First-principles data

When Zn at the Σ7 (321)[-111] symmetric tilt grain boundary in bcc Mo (substituting for Mo 1.8 Å from the boundary plane, one solute atom per 0.93 nm²) is calculated with r²SCAN (remark: this method missed its lab check), the segregation energy from a substitutional site in bulk Mo (negative if bound) is -0.60 eV. When indium segregated at the Mo(001)∥TiN(001) coincidence interface (substituting for Mo 1.8 Å from the interface plane, one solute atom per 0.79 nm², matched at 8:9 surface cells, rotated by 45°, TiN strained by -0.7% and -0.7%) is calculated with r²SCAN (remark: not checked against measurements; an idealized interface, with no sites tried inside the TiN), the segregation energy from a substitutional site in bulk Mo (negative if bound) is -1.37 eV. When Cl at the coincidence boundary between Mo (110) and 3C-SiC (111) terminated by Si (most stable interstitial site, one solute atom per 0.84 nm², matched at 6:5 surface cells, rotated by 19.5°, SiC strained by 2.3% and 0.2%) is calculated with r²SCAN (remark: not checked against measurements; an idealized interface, with no sites tried inside the SiC), the segregation energy from a substitutional site in bulk Mo (negative if bound) is -1.75 eV. We ran GGA-PBEsol on In at the Mo(110)/α-Al₂O₃(0001) coincidence interface with Al-terminated α-Al₂O₃ (one solute atom per 0.77 nm², matched at 11:4 surface cells, rotated by 7.1°, Al2O3 strained by 2.4% and -3.9%) (remark: not checked against measurements; an idealized interface, with no sites tried inside the Al2O3; the cell's two interfaces act on each other across the thin layer) and found that its segregation energy from a substitutional site in bulk Mo (negative if bound) (most stable site) is -1.09 eV. When Re at the coincidence interface of Mo(110) with Ru(0001) (one solute atom per 1.05 nm², matched at 15:16 surface cells, rotated by 24.7°, Ru strained by 3% and 0.9%) is calculated with GGA-PBEsol (remark: not checked against measurements; an idealized interface, with no sites tried inside the Ru), the segregation energy from a substitutional site in bulk Mo (negative if bound) (most stable site) is -0.12 eV. When Cl at the coincidence interface of Mo(110) with Ta-terminated WC-type TaN(0001) (substituting on the most compressed Mo site, one solute atom per 1.05 nm², matched at 15:14 surface cells, rotated by 0.4°, TaN strained by 1.4% and -0.7%) is calculated with r²SCAN (remark: not checked against measurements; an idealized interface, with no sites tried inside the TaN), the segregation energy from a substitutional site in bulk Mo (negative if bound) is 0.16 eV. When the Mo(110)/BCC Ta(110) coincidence interface doped with Al (one solute atom per 0.63 nm², matched at 9:8 surface cells, rotated by 19.5°, Ta strained by 1.1% and 1.1%) is calculated with RPBE (remark: not checked against measurements; an idealized interface, with no sites tried inside the Ta; an atom of the conductor has entered the other material), the segregation energy from a substitutional site in bulk Mo (negative if bound) (most stable site) is 0.06 eV. We ran r²SCAN on Ta at the coincidence interface of Mo(110) with N-terminated wurtzite AlN(000-1) (substituting on the most compressed Mo site, one solute atom per 0.84 nm², matched at 6:5 surface cells, rotated by 19.5°, AlN strained by 1.4% and -0.6%) (remark: not checked against measurements; an idealized interface, with no sites tried inside the AlN) and found that its segregation energy from a substitutional site in bulk Mo (negative if bound) is 0.01 eV. When interfacial Al in the Mo(110)/SiO₂(0001) coincidence interface (crystalline SiO₂, α-quartz structure, O-terminated) (substituting on the most open Mo site, one solute atom per 1.19 nm², matched at 17:6 surface cells, rotated by 4.7°, SiO2 strained by -0.9% and -4.3%) is calculated with r²SCAN (remark: not checked against measurements; an idealized interface, with no sites tried inside the SiO2; the partner has distorted), the segregation energy from a substitutional site in bulk Mo (negative if bound) is 0.13 eV.